Calculated properties

1. α-cristobalite SiO2(101) with 4.9 single silanols per nm², reaction O-Sn(NMe2)(OH)2* + H2O → O-Sn(OH)3* + HNMe2 (co-reactant's ligand exchange; following O-H* + Sn(NMe2)4 → O-Sn(NMe2)3* + HNMe2 and then O-Sn(NMe2)3* + H2O → O-Sn(NMe2)2(OH)* + HNMe2 and then O-Sn(NMe2)2(OH)* + H2O → O-Sn(NMe2)(OH)2* + HNMe2; the grafted Sn is bonded to one O of the surface), 1.63 nm² cell: r2SCAN+rVV10 (remark: this method missed its lab check on barriers) energy barrier relative to the adsorbed reactants 0.22 eV, barrier height measured from the separated reactants -0.54 eV, backward activation energy from the adsorbed product complex 0.90 eV, overall Ea (max. rise from any state to a later state, incl. desorption) 1.36 eV
2. otherwise H-covered Si(110), reaction C2H4(g) → C2H4* (addition to dangling bonds; one C atom bonds to each site) at two top atoms that face each other across a trough (bare Si and bare Si), 1.25 nm² cell: RPBE//r2SCAN+rVV10 (remark: r2SCAN+rVV10 missed its lab check on barriers; the saddle may be that of another motion) activation barrier relative to the adsorbed state 0.46 eV, ETS − E(separated reactants) 0.38 eV, activation energy for the back reaction 2.61 eV
3. H-terminated Ge(111) with one H per top-layer Ge atom, etch step I(g) → I (on the site's own Ge), with none of the surface's bonds parted (the first reaction of I• near the Ge-Ge back bond of (*Ge)3GeI), surface area of 1.25 nm² per cell: rev-vdW-DF2//r2SCAN+rVV10 (remark: r2SCAN+rVV10 missed its lab check on barriers; a barrierless path may exist; a lower path may exist; another bond may react more easily; its electronic state is in doubt; semilocal DFT tends to lower or remove radicals' barriers; the saddle may be that of another motion) activation barrier relative to the adsorbed state 0.17 eV
4. β-Si3N4(0001) (NH2: 6.0/nm², NH: 6.0/nm²), reaction N-H* + AlH3(NEtMe2) → N-AlH2(NEtMe2)* + H2 (first ligand exchange), in-plane supercell area of 1.50 nm²: r2SCAN+rVV10 (remark: this method missed its lab check on barriers) energy barrier relative to the adsorbed reactants 1.08 eV, barrier height measured from the separated reactants 0.23 eV, backward activation energy from the adsorbed product complex 1.11 eV